Within revTPSS, monoclinic RuNi3Ge2Si2 (Pm, no. 6) is found to have a D(E) averaged from about 0.2 eV below to about 0.2 eV above E_F of 0.236 states/eV per atom. tetragonal Gd5Ga2Al (I4/mcm, no. 140) was studied in PBE+U, where its V/N equals 26.4 A^3/atom.